First-principles data

crystal & system & functional & remark & result \\
\hline
F-43m BeTe(110) on I-42d ZnSnAs2(110), fit 4 & - & r²SCAN+rVV10 & this method missed its lab check & valence-band edge of the film above that of the substrate -0.46 eV; conduction-band edge of the film above that of the substrate 1.29 eV \\
interface between Nb$_{4}$N$_{5}$ and 3C-SiC(110) & - & r²SCAN & - & interface energy E$_{int}$ 2.40 J/m^2 \\
interface between OsO$_{2}$ and Ge(110) & - & r²SCAN with HSE06 band edges & this method failed its lab check & n-type barrier height 0.12 eV; p-type barrier height 0.53 eV \\
interface between TiSi and Si(110), with In segregated at the interface & - & r²SCAN with HSE06 band edges & this method failed its lab check & n-type barrier height 0.41 eV; p-type barrier height 0.70 eV \\
tetragonal Sn(110) on top of rhombohedral ScAlCO(01-12) & - & r²SCAN+rVV10 & - & shortest interfacial contact distance 2.29 angstrom; interface dipole barrier 1.46 eV \\
monoclinic As$_{2}$Se$_{3}$(010) on tetragonal InGaAs$_{2}$(100) [zincblende (110)] & - & r²SCAN+rVV10 with HSE06 band edges & - & valence-band edge of the film above that of the substrate -0.91 eV; conduction-band edge of the film above that of the substrate 0.50 eV \\
tetragonal Ti$_{5}$Si$_{4}$(001) on top of tetragonal Ba$_{3}$In$_{2}$O$_{6}$(001) & - & r²SCAN+rVV10 & - & shortest interfacial contact distance 1.83 angstrom; interface dipole barrier 1.05 eV \\
scandium substitution for nickel at the NiSi(101)/Si(111) interface & 1.95×10¹⁴ cm⁻² & HSE06 & another sort of site lies lower; a lone dopant may differ; an idealized interface; the same calculation in r2SCAN failed its lab check & energy at an interstitial site in the interface with respect to the main interfacial site -0.31 eV; energy at the Ni site in the second atomic layer of NiSi relative to the main interface site 0.00 eV; energy change on moving the impurity from the main interface site to the Ni site in the bulk of NiSi 2.03 eV \\